Computed values

[DFT-r2SCAN] AgCu₄Sn (space group F-43m, #216), Sb incorporated on the Sn sublattice, on 1 of 4 sublattice sites: ΔE_sub = 0.16 eV
[r2SCAN+D3(BJ)+SOC] BaTiF₆ (space group R-3m, #166), (11-20) slab, thickness t = 11.1 Å (remark: doubtful: it includes the strain energy of another functional's geometry): surface energy σ = 0.37 J/m^2
[DFT (LDA)] IrAl6Si2 (space group P-62m), (10-10) surface, 17.3 Å film: calculated VBM–CBM gap = 0.00 eV
[PET-OMat-S (machine-learned potential)] Pt4Pd5Ge4 (space group I4/m), (101) surface, 11.1 Å film: surface energy σ = 1.03 J/m^2
[PBEsol+DMFT] La₂NiGa₆ (space group Fm-3m, #225), (1 1 1) slab, thickness t = 10.2 Å: largest long-lived d-shell local moment in the paramagnetic state = 0.043 μB, largest instantaneous d-electron local moment = 0.994 μB, ratio of the quasiparticle effective mass to the band mass = 1.053
[DFT-r2SCAN] InSbSe₃, neutral Se vacancy defect (next to 1 In and 2 Sb) in a sheet, 20 atoms per supercell: ionization potential = 5.01 eV
[DFT (LDA)] WMo₂CrN₄ (space group P-6m2, #187), (11-20) slab, thickness t = 7.0 Å: work function = 4.40 eV
[SevenNet-0+D3(BJ) (machine-learned potential)] monoclinic LaTaO4 (space group P21/c): ΔHf = -3.34 eV per atom